When Br2 Ge1 I1 Rb1 [No. 123] is calculated with GGA-PBE, the a-axis lattice constant is 5.565 Å, the c is 5.956 Å, the mass per unit volume is 4.004 g cm⁻³, the mean nearest-neighbour (NN) spacing is 3.052 Å, the minimum first-shell coordination distance d$_{min}$ of Br is 2.783 Å and the longest Br–neighbour distance in the first coordination sphere is 2.783 Å.
When PbCdSe$_{2}$ (lead cadmium selenide) [No. 160] (P = 1 GPa) is calculated with GGA-PBEsol, the a-axis lattice constant is 4.291 Å, the c is 24.14 Å, the mass per unit volume is 6.181 g cm⁻³, the mean nearest-neighbour (NN) spacing is 2.689 Å, the minimum first-shell coordination distance d$_{min}$ of Se is 2.616 Å and the longest Se–neighbour distance in the first coordination sphere is 2.849 Å.
When a two-dimensional crystal of ordered MoS$_{0.25}$Se$_{0.25}$Te$_{1.5}$ is calculated with GGA-PBEsol, the a-axis lattice constant is 3.357 Å, the lattice constant b is 6.181 Å, the mean nearest-neighbour (NN) spacing is 2.610 Å, the thickness t measured between outermost atomic centres is 10.55 Å, the minimum first-shell coordination distance d$_{min}$ of Te is 2.677 Å and the longest Te–neighbour distance in the first coordination sphere is 2.805 Å.
We ran r²SCAN on Ta2O5 [Pmm2] (-1% biaxial strain in the (001) plane) and found that its a-axis lattice constant is 3.801 Å, its lattice constant b is 7.261 Å, its c is 6.240 Å, its mass per unit volume is 8.523 g cm⁻³, its mean nearest-neighbour (NN) spacing is 1.926 Å and its minimum first-shell coordination distance d$_{min}$ of O is 1.914 Å. As measured, unstrained Ta2O5 (phase not stated) has a density of 8.2 g/cm³ (given as specific gravity).
We ran GGA-PBEsol on Ge1 Hf1 O8 Ti1 Zr1 [No. 82] and found that its a-axis lattice constant is 4.899 Å, its c is 10.41 Å, its mass per unit volume is 6.888 g cm⁻³ and its mean nearest-neighbour (NN) spacing is 1.868 Å.
When Li3 P1 S2 Se2 [No. 42] (-3% strain applied along the [001] axis) is calculated with GGA-PBE, the a-axis lattice constant is 9.018 Å, the lattice constant b is 9.296 Å, the c is 8.207 Å, the mass per unit volume is 2.644 g cm⁻³, the mean nearest-neighbour (NN) spacing is 2.271 Å and the minimum first-shell coordination distance d$_{min}$ of P is 2.070 Å.
We ran GGA-PBEsol on intermetallic V$_{2}$Al$_{5}$ [No. 127] ((001) biaxial strain, ε = -0.5%) and found that its a-axis lattice constant is 8.907 Å, its c is 2.698 Å, its mass per unit volume is 3.674 g cm⁻³, its mean nearest-neighbour (NN) spacing is 2.652 Å, its minimum first-shell coordination distance d$_{min}$ of Al is 2.633 Å and its longest Al–neighbour distance in the first coordination sphere is 2.914 Å.
When ordered PtNi$_{3}$Ge$_{0.5}$Si$_{3.5}$ [No. 6] (P = 5 GPa) is calculated with GGA-PBE, the a-axis lattice constant is 5.276 Å, the lattice constant b is 3.402 Å, the c is 11.46 Å, the mass per unit volume is 8.169 g cm⁻³, the mean nearest-neighbour (NN) spacing is 2.310 Å and the minimum first-shell coordination distance d$_{min}$ of Ni is 2.226 Å.
When C1 N1 Na1 O1 [No. 160] (+1.6% strain applied along the [0001] axis) is calculated with GGA-PBE, the a-axis lattice constant is 3.662 Å, the c is 15.43 Å, the mass per unit volume is 1.807 g cm⁻³, the mean nearest-neighbour (NN) spacing is 1.524 Å, the minimum first-shell coordination distance d$_{min}$ of N is 1.195 Å and the longest N–neighbour distance in the first coordination sphere is 1.195 Å. Experiment gives unstrained C1 N1 Na1 O1 (F5_1 type, R3m) a density of 1.937 g/cm³. Experiment gives unstrained C1 N1 Na1 O1 (R3m) a = 3.576, c = 15.1 Å.
When Ta4CrC5 [R-3m] (-1.5% biaxial strain in the (10-10) plane) is calculated with GGA-PBEsol, the a-axis lattice constant is 3.137 Å, the c is 36.66 Å, the mass per unit volume is 13.50 g cm⁻³, the mean nearest-neighbour (NN) spacing is 2.154 Å, the minimum first-shell coordination distance d$_{min}$ of C is 2.078 Å and the longest C–neighbour distance in the first coordination sphere is 2.233 Å.
We ran DFT-LDA on Al1 As1 Ga5 P5 [No. 8] ((001) biaxial strain, ε = +0.5%) and found that its a-axis lattice constant is 13.01 Å, its lattice constant b is 3.851 Å, its c is 10.87 Å, its mass per unit volume is 4.107 g cm⁻³, its mean nearest-neighbour (NN) spacing is 2.302 Å and its minimum first-shell coordination distance d$_{min}$ of Al is 2.377 Å.
When ordered Ga$_{0.75}$Al$_{0.25}$As$_{0.25}$Sb$_{0.75}$ [No. 160] ((0001) biaxial strain, ε = -1.5%) is calculated with GGA-PBEsol, the a-axis lattice constant is 4.187 Å, the c is 41.90 Å, the mass per unit volume is 5.296 g cm⁻³, the mean nearest-neighbour (NN) spacing is 2.554 Å, the minimum first-shell coordination distance d$_{min}$ of Ga is 2.463 Å and the longest Ga–neighbour distance in the first coordination sphere is 2.633 Å.
We ran PBE+U on BiCrMoO$_{6}$ (bismuth chromium molybdenum oxide) [No. 102] and found that its a-axis lattice constant is 4.878 Å and its c is 9.640 Å.
We ran PBE+U on B2 Ba1 Mn1 O6 [No. 167] and found that its a-axis lattice constant is 4.913 Å and its c is 34.92 Å.
We ran GGA-PBE on ordered Hg$_{0.5}$Cd$_{0.5}$Se [No. 156] (P = 4 GPa) and found that its a-axis lattice constant is 4.293 Å, its c is 7.020 Å, its mass per unit volume is 6.979 g cm⁻³, its mean nearest-neighbour (NN) spacing is 2.624 Å, its minimum first-shell coordination distance d$_{min}$ of Cd is 2.617 Å and its longest Cd–neighbour distance in the first coordination sphere is 2.622 Å.
We ran GGA-PBEsol on Sc$_{5}$In$_{2}$N$_{7}$ (scandium indium nitride) [No. 71] (-0.8% strain applied along the [100] axis) and found that its a-axis lattice constant is 3.186 Å, its lattice constant b is 4.542 Å, its c is 22.35 Å, its mass per unit volume is 5.674 g cm⁻³, its mean nearest-neighbour (NN) spacing is 2.225 Å and its minimum first-shell coordination distance d$_{min}$ of Sc is 2.189 Å.
We ran GGA-PBE on ordered W$_{0.375}$Mo$_{0.625}$N [No. 8] ((001) biaxial strain, ε = +1%) and found that its a-axis lattice constant is 10.05 Å, its lattice constant b is 5.805 Å, its c is 5.667 Å, its mass per unit volume is 11.49 g cm⁻³, its mean nearest-neighbour (NN) spacing is 2.168 Å and its minimum first-shell coordination distance d$_{min}$ of W is 2.142 Å.
We ran GGA-PBEsol on intermetallic RhPtCuAl [No. 216] (P = 9 GPa) and found that its a-axis lattice constant is 5.961 Å, its mass per unit volume is 12.18 g cm⁻³, its mean nearest-neighbour (NN) spacing is 2.581 Å, its minimum first-shell coordination distance d$_{min}$ of Pt is 2.581 Å, its longest Pt–neighbour distance in the first coordination sphere is 2.581 Å and its relative change in volume ΔV/V$_{0}$ is -3.925 %.
When ScTaS2 [P-3m1] is calculated with GGA-PBE, the a-axis lattice constant is 3.313 Å, the c is 6.859 Å, the mass per unit volume is 7.388 g cm⁻³, the mean nearest-neighbour (NN) spacing is 2.557 Å, the minimum first-shell coordination distance d$_{min}$ of Ta is 2.546 Å and the longest Ta–neighbour distance in the first coordination sphere is 2.546 Å.
We ran GGA-PBEsol on NaYIr5Au5 [Cmm2] and found that its a-axis lattice constant is 5.331 Å, its lattice constant b is 9.306 Å, its c is 8.871 Å, its mass per unit volume is 15.53 g cm⁻³ and its mean nearest-neighbour (NN) spacing is 2.667 Å.
We ran GGA-PBE on LaYCuO$_{4}$ (lanthanum yttrium copper oxide) [No. 39] ((010) biaxial strain, ε = -1.2%) and found that its a-axis lattice constant is 5.542 Å, its lattice constant b is 5.308 Å, its c is 12.50 Å, its mass per unit volume is 6.418 g cm⁻³, its mean nearest-neighbour (NN) spacing is 2.088 Å and its minimum first-shell coordination distance d$_{min}$ of La is 2.229 Å.
When tetragonal PbTiO3 [P4mm] is calculated with rVV10, the a-axis lattice constant is 3.895 Å, the mass per unit volume is 7.445 g cm⁻³ and the mean nearest-neighbour (NN) spacing is 2.017 Å. Experiment gives it a = 3.905, c = 4.152 Å (tetragonal, 298 K) and a density of 7.78 g/cm³ (ceramic).
When Bi3 Sb1 Te6 [No. 6] ((001) biaxial strain, ε = +1.5%) is calculated with PBE+D3(BJ), the a-axis lattice constant is 7.665 Å, the lattice constant b is 4.421 Å, the c is 10.24 Å, the mass per unit volume is 7.478 g cm⁻³, the mean nearest-neighbour (NN) spacing is 3.079 Å and the minimum first-shell coordination distance d$_{min}$ of Bi is 3.058 Å.
We ran GGA-PBE on ordered Zn$_{0.5}$Cd$_{0.5}$Te [No. 160] ((0001) biaxial strain, ε = +1.5%) and found that its a-axis lattice constant is 4.587 Å, its c is 44.12 Å, its mass per unit volume is 5.366 g cm⁻³, its mean nearest-neighbour (NN) spacing is 2.750 Å, its minimum first-shell coordination distance d$_{min}$ of Zn is 2.674 Å and its longest Zn–neighbour distance in the first coordination sphere is 2.765 Å.